{"compound": "aminated monoclinic HfO2(001), with 3.8 bridging NH2 and 3.8 bridging OH per nm²", "system": "O atom (in ClMoO2; bonded to Mo, and to Hf of the surface) of the adsorbed product of the step N-H* + MoO2Cl2 → N-MoO2Cl* + HCl, coverage 0.95 per nm²", "method": "r2SCAN ΔSCF on r2SCAN+rVV10 geometries", "remark": "its lab check passed, but had no case like this; the surface is metastable, as it has a lower form; the product may have lower forms", "oxygen 1s core-electron binding energy shift (ΔCEBE) from the same level in the substrate [eV]": 0.13, "final-state component of the O 1s CLS (referenced to the substrate line) [eV]": -0.29}
{"compound": "amorphous indium-gallium oxide (1:1 In:Ga)", "system": "O atom (neighbours Ga at 1.87 Å (which has 5 O), In at 2.09 Å (5 O), In at 2.12 Å (5 O); 2.28 Å from the defect) at an O vacancy (charge +2; the missing O was bonded to 2 In and 2 Ga; nearest metals Ga at 2.0 Å, Ga at 2.1 Å, In at 2.4 Å, In at 2.5 Å and Ga at 3.2 Å)", "method": "HSE06 ΔSCF on r2SCAN geometries", "remark": "not checked against measurements; a learned potential made the glass; without the cell's charged background, about 0.2 eV higher per unit of positive charge", "O 1s binding energy relative to the average for oxygen in the defect-free film [eV]": -0.16}
{"compound": "amorphous In-Ga-Zn-O (In:Ga:Zn = 3:2:1)", "system": "O atom (neighbours Ga at 1.88 Å (which has 4 O), Ga at 1.90 Å (5 O), In at 2.41 Å (6 O), In at 2.43 Å (5 O); 2.47 Å from the defect) at interstitial H (charge -1; as H on metal; nearest metals In at 1.8 Å, Ga at 1.9 Å, Ga at 2.3 Å, In at 2.6 Å and Ga at 3.7 Å)", "method": "r2SCAN ΔSCF", "remark": "not checked against measurements; a learned potential made the glass; usually not the lowest form at this charge; includes a lasting rearrangement of the glass; without the cell's charged background, about 0.2 eV higher per unit of positive charge", "O 1s binding energy relative to the average for oxygen in the defect-free film [eV]": 0.17}
{"compound": "amorphous In-Ga-Zn-O (In:Ga:Zn = 10:1:1)", "system": "O atom (of those within 4 Å) whose 1s level changes most at an O vacancy holding one H (charge +1)", "method": "HSE06 ΔSCF on r2SCAN geometries", "remark": "not checked against measurements; a learned potential made the glass; without the cell's charged background, about 0.2 eV higher per unit of positive charge; some sites aren't minima in HSE06", "O 1s core-level shift (CLS) averaged over 21 sites and referenced to the mean O binding energy in the defect-free film [eV]": 0.26, "O 1s core-level binding energy shift relative to the O average in the defect-free film (minimum over 21 sites) [eV]": -0.49, "O 1s core-level binding energy shift relative to the O average in the defect-free film (maximum over 21 sites) [eV]": 0.89, "O 1s core-level shift (CLS) averaged over the 7 sites with 3 In as bonded neighbours and referenced to the mean O binding energy in the defect-free film [eV]": 0.00, "O 1s core-level shift (CLS) averaged over the 4 sites with 4 In as bonded neighbours and referenced to the mean O binding energy in the defect-free film [eV]": 0.21}
{"compound": "(2×2)-O/Ru(0001) (0.25 ML, hcp hollow)", "system": "O atom (in C12H9Co2O6; bonded to C; O-C 1.18 Å) of reacted dicobalt hexacarbonyl tert-butylacetylene (split into C12H9Co2O6 (on O and Ru) and H (on Ru)), coverage 0.57 per nm²", "method": "r2SCAN ΔSCF on r2SCAN+rVV10 geometries", "remark": "not checked against measurements; other products may be lower", "ΔEB(O 1s) + Φ(adsorbate-free surface), relative to gaseous Co2(CO)6(HC≡CtBu), O bonded to C [eV]": -3.21, "initial-state part of the O 1s shift (relative to O bonded to C in gaseous CCTBA, after adding the adsorbate-free surface's work function) [eV]": -0.52, "final-state (screening) part of the O 1s shift (relative to O bonded to C in gaseous CCTBA, after adding the adsorbate-free surface's work function) [eV]": -2.69}
{"compound": "Si(001)–HfSiO4 interface", "system": "O atom (bonded to 2 Si at 1.65 Å with an angle of 143°; 1.7 Å from the defect's centre; at the interface) at a Si dangling bond (backed by two Si and one O) (charge 0; spin moment 1 μB; 0.6 Å into the Si from the interface) in a stack", "method": "r2SCAN ΔSCF on HSE06 geometries", "remark": "atoms' shifts narrowly missed their lab check; one small model of the interface; the mean of any spin-split line", "ΔEB(O 1s) referenced to the average line position inside the a-HfSiO4 layer without the defect [eV]": -0.38}
{"compound": "non-crystalline HfO2 layer over a non-crystalline Al2O3 underlayer", "system": "O atom (bonded to 4 Hf at 2.11 to 2.53 Å; 4.5 Å from the defect's centre; 3.4 Å into the amorphous HfO2 from the other interface) at an O vacancy (charge +2; 4.1 Å into the amorphous HfO2 from the interface) in a stack", "method": "HSE06 ΔSCF", "remark": "atoms' shifts narrowly missed their lab check; one small model of the interface", "ΔEB(O 1s) referenced to the average line position inside the a-HfO2 layer without the defect [eV]": 0.02}
{"compound": "non-crystalline HfO2 layer over a non-crystalline InGaZn4O7 underlayer", "system": "O atom (bonded to 2 Zn at 1.95 to 1.97 Å and 1 Hf at 2.06 Å; 3.1 Å from the defect's centre; 0.5 Å into the amorphous InGaZn4O7 from the interface) at an O vacancy (charge 0; 2.7 Å into the amorphous InGaZn4O7 from the interface) in a stack", "method": "PBEsol ΔSCF on HSE06 geometries", "remark": "atoms' shifts narrowly missed their lab check; one small model of the interface", "O 1s chemical shift relative to the same atom in the absence of the defect [eV]": 0.05, "initial-state part of the defect-induced O 1s BE shift (same atom, with vs. without the defect) [eV]": 0.12, "ΔEB^final(O 1s), screening term only, vs. the same atom without the defect [eV]": -0.07}
{"compound": "non-crystalline ZrO2 layer over a non-crystalline Al2O3 underlayer", "system": "O atom (bonded to 1 Al at 1.76 Å and 2 Zr at 2.00 to 2.39 Å; 2.1 Å from the defect's centre; 0.4 Å into the amorphous ZrO2 from the interface) at an O vacancy (charge +1; spin moment 1 μB; 0.5 Å into the amorphous Al2O3 from the interface) in a stack", "method": "PBEsol ΔSCF on HSE06 geometries", "remark": "atoms' shifts narrowly missed their lab check; one small model of the interface; the mean of any spin-split line", "ΔEB(O 1s) referenced to the average line position inside the a-ZrO2 layer without the defect [eV]": 0.78}
{"compound": "amorphous indium-zinc oxide (1:5 In:Zn)", "system": "O atom (neighbours Zn at 2.07 Å (which has 3 O), Zn at 2.11 Å (5 O), Zn at 2.11 Å (4 O), Zn at 2.14 Å (4 O), In at 2.24 Å (6 O); 2.58 Å from the defect) at an O vacancy (charge 0; the missing O was bonded to 4 Zn; nearest metals Zn at 1.7 Å, Zn at 1.7 Å, Zn at 1.8 Å, Zn at 2.4 Å and Zn at 3.2 Å)", "method": "LAK ΔSCF on r2SCAN geometries", "remark": "not checked against measurements; a learned potential made the glass", "O 1s binding energy relative to the average for oxygen in the defect-free film [eV]": -0.19}
{"compound": "amorphous-phase Ga2O3", "system": "O atom (neighbours Ga at 1.83 Å (which has 5 O), Ga at 1.92 Å (5 O), Ga at 1.96 Å (5 O); 2.17 Å from the defect) at an O vacancy holding one H (charge +1; as H on metal; the missing O was bonded to 3 Ga; nearest metals Ga at 1.6 Å, Ga at 2.8 Å, Ga at 3.0 Å, Ga at 3.1 Å and Ga at 3.3 Å)", "method": "LAK ΔSCF on r2SCAN geometries", "remark": "not checked against measurements; a learned potential made the glass; without the cell's charged background, about 0.2 eV higher per unit of positive charge", "O 1s binding energy relative to the average for oxygen in the defect-free film [eV]": 0.54}
{"compound": "SiO2 on InGaZnO4 (both amorphous, model 2)", "system": "O atom (bonded to 2 Si at 1.60 to 1.64 Å with an angle of 123°; 3.5 Å from the defect's centre; 5.9 Å into the amorphous SiO2 from the other interface) at an O vacancy (charge 0; 5.7 Å into the amorphous SiO2 from the interface) in a stack", "method": "r2SCAN ΔSCF on HSE06 geometries", "remark": "atoms' shifts narrowly missed their lab check; one small model of the interface", "O 1s chemical shift relative to the same atom in the absence of the defect [eV]": -0.05}
{"compound": "SiO2 on Si3N4", "system": "O atom (bonded to 2 Si at 1.61 to 1.62 Å with an angle of 130°; 4.6 Å from the defect's centre; 1.6 Å into the amorphous SiO2 from the interface) at an O vacancy (charge 0; 0.2 Å into the amorphous SiO2 from the interface) in a stack", "method": "HSE06 ΔSCF", "remark": "atoms' shifts narrowly missed their lab check; one small model of the interface", "ΔEB(O 1s) referenced to the average line position inside the a-SiO2 layer without the defect [eV]": -0.39}
{"compound": "amorphous In2O3", "system": "O atom (neighbours In at 2.13 Å (which has 5 O), In at 2.13 Å (5 O), In at 2.26 Å (6 O), In at 2.27 Å (6 O)), defect-free, quenched sample 5", "method": "r2SCAN ΔSCF", "remark": "not checked against measurements; a learned potential made the glass", "O 1s binding energy relative to the average for oxygen in the defect-free film [eV]": 0.55}
{"compound": "amorphous In-Ga-Zn-O (In:Ga:Zn = 1:3:2)", "system": "O atom (neighbours Zn at 1.90 Å (which has 4 O), Ga at 1.91 Å (5 O), In at 2.16 Å (5 O); 2.44 Å from the defect) at interstitial H (charge -1; as H on metal; nearest metals In at 1.9 Å, Ga at 1.9 Å, Zn at 2.0 Å, Ga at 3.1 Å and Ga at 3.3 Å)", "method": "LAK ΔSCF on r2SCAN geometries", "remark": "not checked against measurements; a learned potential made the glass; usually not the lowest form at this charge; without the cell's charged background, about 0.2 eV higher per unit of positive charge", "O 1s binding energy relative to the average for oxygen in the defect-free film [eV]": -1.03}
{"compound": "amorphous In-Ga-Zn-O (In:Ga:Zn = 1:4:1)", "system": "O atom (neighbours Ga at 1.89 Å (which has 4 O), Ga at 1.94 Å (4 O), Ga at 2.00 Å (6 O), Zn at 2.26 Å (5 O)), defect-free, quenched sample 8", "method": "LAK ΔSCF on r2SCAN geometries", "remark": "not checked against measurements; a learned potential made the glass", "O 1s binding energy relative to the average for oxygen in the defect-free film [eV]": 0.21}